{"formula": "wurtzite AlN", "sg": "P6₃mc", "case": "pair made of a Ga atom occupying an Al lattice site and a Mg atom occupying an Al lattice site (GaAl–MgAl), charge 0, spin 1/2, about Cs symmetry, nucleus: N with 4 Al at 1.89 to 1.90 Å, 2.9 Å from the atom with the most spin, mean of 2 alike", "xc": "HSE06", "¹⁴N isotropic hyperfine coupling constant [MHz]": 2.71, "nitrogen-14 anisotropic hyperfine parameter (A∥ − a)/2 [MHz]": 3.06, "¹⁴N nuclear quadrupole coupling constant [MHz]": 0.34, "η_Q": 0.26, "atomic spin population (Voronoi partitioning) [electrons]": 0.054, "l = 0 projected spin population in the atom's PAW sphere [electrons]": 0.002}
{"formula": "BN", "sg": "F-43m", "case": "Si on B's site, charge 0, spin 1/2, about C3v symmetry, nucleus: N with 4 B at 1.57 Å, 4.67 Å from the atom with the most spin", "xc": "DD-PBE0 on HSE06 geometries", "remark": "this charge is never the stable one; the cell is far too small for this state", "¹⁴N isotropic hyperfine coupling constant [MHz]": 13.9, "nitrogen-14 anisotropic hyperfine parameter (A∥ − a)/2 [MHz]": 0.02, "¹⁴N nuclear quadrupole coupling constant [MHz]": -0.04, "atomic spin population (Voronoi partitioning) [electrons]": 0.004}